Simulation summary

| Crystal | Space group | Method | Result |
|---|---|---|---|
| In2Ge2Te7 | Fd-3m | HSE06 | average DOS within approximately ±0.4 eV of the Fermi level 0.672 states/eV per atom |
| ordered Cd0.75Hg0.25Se | Pm-3m | HSE06 | average DOS within approximately ±0.4 eV of the Fermi level 0.143 states/eV per atom; frequency of the highest optical mode at Γ in the computed cell 154.0 cm-1 |